DFT results

Within HSE06 on r2SCAN geometries, an O atom (bonded to 3 In and 1 Zn at 2.09 to 2.23 Å) in low-density amorphous InGaZnO4 (4.75 g/cm³) (non-defective cell, melt-quench realization 2) (remark: such values missed their lab check; a learned potential made the glass) is found to have a C_Q(¹⁷O) of 3.29 MHz. the gas-phase dissociation ZrF(NMe2) → ZrF + NMe2 was studied in r2SCAN-D4//ωB97X-D3(BJ) (remark: not checked against measurements; a ground state's spin is unsure), where its bond dissociation energy at 0 K equals 3.85 eV.